First-principles data

Task: estimate the HSE06+D3 result for Al6Se5S (P3m1) (at 1 GPa).
Answer: theoretical direct band gap 3.138 eV and mh* (harmonic average over directions) 0.473 m_e